First-principles data

crystal; system; theory; remark; result
clean W(110); "reaction MoO2(acac)2 → C10H13MoO6* + H* (by C-H scission; MoO2(acac)2 = bis(acetylacetonato)dioxomolybdenum) at a full inhibitor layer of butanethiol (bound by BuSH → C4H9S* + ½ H2; 6.1 per nm²), cell footprint 1.48 nm², gas pressure set to 10 Pa"; transition-state theory on optB88-vdW//r2SCAN+rVV10; "not checked against measurements; from a constrained structure, not a true saddle; with estimated vibrations"; log10 of the rate constant of the reaction from the adsorbed state in s⁻¹ (250 °C) -51.6
O-MoH(C5H5)2*-modified a-HfO2 (6.7 OH per square nanometre), the chemisorbed product of O-H* + MoCp2H2 → O-MoH(C5H5)2* + H2; reaction MoH(C5H5)2* + H2 → MoH2(C5H5)* + CpH, cell footprint 1.19 nm², gas pressure set to 10 Pa; transition-state theory on rev-vdW-DF2//r2SCAN+rVV10; "not checked against measurements; a lower path may exist; one patch of a glass that a learned potential made; the reference surface relaxed to a lower form; with estimated vibrations"; log10 of the rate constant of the reaction from the adsorbed state in s⁻¹ (250 °C) -3.8
bare TiN(100); "reaction Mo(CO)6 → Mo(CO)5* + CO* at a full inhibitor layer of butanoic acid (bound by nPrCOOH → C4H7O2* + ½ H2; 5.6 per nm²), less one molecule per cell,, 1.78 nm² cell, gas at 10 Pa"; transition-state theory on r2SCAN+rVV10; "not checked against measurements; from a constrained structure, not a true saddle; with estimated vibrations"; log10 of the rate constant of the reaction from the adsorbed state in s⁻¹ (250 °C) -1.5
amorphous Al2O3 surface bearing 7.2 OH groups per nm²; "reaction O-H* + MoCl5 → O-MoCl4* + HCl at a full inhibitor layer of benzoic acid (bound by PhCOOH + OH* → C7H5O2* + H2O; 4.5 per nm²), cell footprint 1.11 nm², gas pressure set to 10 Pa"; transition-state theory on HSE06-D3(BJ)//r2SCAN+rVV10; "not checked against measurements; from a constrained structure, not a true saddle; its electronic state is in doubt; one patch of a glass that a learned potential made; the slab has a lower form; with estimated vibrations"; log10 of the rate constant of the reaction from the adsorbed state in s⁻¹ (400 °C) -24.2
dried amorphous SiO2, with strained, exposed Si and 1.4 free OH per nm²; reaction O-H* + HfCl4 → O-HfCl3* + HCl, 1.45 nm² cell, gas at 10 Pa; transition-state theory on ωB97M-V//r2SCAN+rVV10; "r2SCAN+rVV10 missed its lab check on sticking probabilities; a lower path may exist; one patch of a glass that a learned potential made; the slab has a lower form; with estimated vibrations"; log10 of the rate constant of the reaction from the adsorbed state in s⁻¹ (250 °C) 3.5
amorphous Si2N2O surface terminated with 1.7 NH2, 3.4 OH and 3.4 NH groups per nm²; "reaction N-H* + Ru(EtCp)2 → N-Ru(EtCp)* + EtCpH (Ru(EtCp)2 = bis(ethylcyclopentadienyl)ruthenium) at a full inhibitor layer of (dimethylamino)trimethylsilane (bound by SiMe3(NMe2) + H* → SiC3H9* + C2H7N; 2.5 per nm²), less one molecule per cell,, cell footprint 1.18 nm², gas pressure set to 10 Pa"; transition-state theory on HSE06-D3(BJ)//r2SCAN+rVV10; "not checked against measurements; its edge-sharing tetrahedra may be unusually reactive; one patch of a glass that a learned potential made; the slab has a lower form; with estimated vibrations"; log10 of the rate constant of the reaction from the adsorbed state in s⁻¹ (250 °C) -15.3
clean Cu(111); "reaction [C8H17O3P]H* + Hf(NMe2)4 → [C8H17O3P]Hf(NMe2)3* + HNMe2 (Hf(NMe2)4 = tetrakis(dimethylamido)hafnium) at a full inhibitor layer of octylphosphonic acid (bound by OctPO3H2 → PC8H18O3* + ½ H2; 5.4 per nm²), cell footprint 1.48 nm², gas pressure set to 10 Pa"; transition-state theory on optB88-vdW//r2SCAN+rVV10; "not checked against measurements; from a constrained structure, not a true saddle; with estimated vibrations"; log10 of the rate constant of the reaction from the adsorbed state in s⁻¹ (250 °C) -83.8
Si(100)-(2×1), with one H on each dimer atom, carrying the product of Ru(dmbd)(CO)3 → Ru(dmbd)(CO)2* + CO; reaction Ru(dmbd)(CO)2* + H2 → Ru(dmbd)(CO)(H2)* + CO, 1.18 nm² cell, gas at 10 Pa; transition-state theory on optB88-vdW//r2SCAN+rVV10; "not checked against measurements; other bonds change too"; log10 of the rate constant of the reaction from the adsorbed state in s⁻¹ (250 °C) -5.6
clean Ru(0001); "reaction Ru-[C4H10Si]* + HfCl4 → Ru-HfCl3* + [C4H10Si]Cl at a full inhibitor layer of butylsilane (bound by SiH3(nBu) → SiC4H10* + H2; 6.3 per nm²), cell footprint 1.57 nm², gas pressure set to 10 Pa"; transition-state theory on optB88-vdW//r2SCAN+rVV10; "not checked against measurements; from a constrained structure, not a true saddle; the reference layer relaxed to a lower form; with estimated vibrations"; log10 of the rate constant of the reaction from the adsorbed state in s⁻¹ (250 °C) -38.3
Si0.5Ge0.5(100)(2×1) at 1 ML H coverage (one H on each dimer atom); reaction Si-H* + Ru(dmbd)(CO)3 → Si-Ru(CO)3(dmbd·H)* (Ru(dmbd)(CO)3 = tricarbonyl(2,3-dimethylbutadiene)ruthenium), cell footprint 1.22 nm², gas pressure set to 10 Pa; transition-state theory on rev-vdW-DF2//r2SCAN+rVV10; "this method missed its lab check on sticking probabilities; one random arrangement of the alloy; the saddle may be that of another motion; with estimated vibrations"; log10 of the rate constant of the reaction from the adsorbed state in s⁻¹ (250 °C) -0.6
native oxide of molybdenum, modeled as amorphous MoO3 with 4.1 OH per nm²; "reaction O-H* + Ru(EtCp)2 → O-Ru(EtCp)* + EtCpH (Ru(EtCp)2 = bis(ethylcyclopentadienyl)ruthenium) at a full inhibitor layer of 3-hexyne (bound by hexyne + H* → C6H11*; 2.7 per nm²), cell footprint 1.46 nm², gas pressure set to 10 Pa"; transition-state theory on rev-vdW-DF2//r2SCAN+rVV10; "not checked against measurements; a higher saddle may lie on the way; a lower path may exist; from a constrained structure, not a true saddle; one patch of a glass that a learned potential made; with estimated vibrations"; log10 of the rate constant of the reaction from the adsorbed state in s⁻¹ (250 °C) -11.8
native copper oxide modeled as Cu2O(100) with 5.6 bridging OH nm⁻²; "reaction O-H* + HfCl4 → O-HfCl3* + HCl at a full inhibitor layer of acetylacetone (enol) (bound by Hacac + OH* → C5H7O2* + H2O; 2.8 per nm²), less one molecule per cell,, cell footprint 1.43 nm², gas pressure set to 10 Pa"; transition-state theory on rev-vdW-DF2//r2SCAN+rVV10; "not checked against measurements; the inhibitors move aside, over an unknown barrier; with estimated vibrations"; "log10 of the rate constant of the reaction from the adsorbed state in s⁻¹ (250 °C) 2.8; log10 of the reverse rate constant in s⁻¹ (250 °C) 11.3; log10 of the reaction probability per collision (250 °C) -0.1"
Ge(100)-(2×1), with one H on each dimer atom; reaction Ge-H* + PH2(tBu) → Ge-tBu* + PH3 (PH2(tBu) = (tert-butyl)phosphine), 1.28 nm² cell, gas at 10 Pa; transition-state theory on optB88-vdW//r2SCAN+rVV10; "r2SCAN+rVV10 missed its lab check on sticking probabilities; from a constrained structure, not a true saddle; with estimated vibrations"; log10 of the rate constant of the reaction from the adsorbed state in s⁻¹ (250 °C) -5.9
amorphous WO3 with 4.1 OH per nm² (a model of tungsten's native oxide); "reaction O-H* + HfCl4 → O-HfCl3* + HCl at a full inhibitor layer of butylphosphonic acid (bound by BuPO3H2 + OH* → PC4H10O3* + H2O; 1.4 per nm²), 1.46 nm² cell, gas at 10 Pa"; transition-state theory on rev-vdW-DF2//r2SCAN+rVV10; "not checked against measurements; one patch of a glass that a learned potential made; with estimated vibrations"; log10 of the rate constant of the reaction from the adsorbed state in s⁻¹ (250 °C) 5.8